Task: estimate the PBE force theorem result for Fe2OBr (P4/mmm) (transition: Néel).
Answer: Weiss constant θ from force-theorem Jij 428 K, force-theorem magnon bandwidth 186 meV and force-theorem magnon velocity 18.9 km/s

Q: What does DFT-PBE give for scandium hafnium oxide (Sc2Hf5O13) (Cm)?
A: The formation energy is -3.44 eV per atom.

Q: What does r²SCAN+U give for KCaMnO4 (Cm)?
A: The theoretical density is 3.10 g/cm3 and the energy relative to competing phases is 79 meV atom⁻¹.

Q: What does DFT-r2SCAN give for MoPO4 (Cmcm)?
A: The formation energy is -2.14 eV per atom.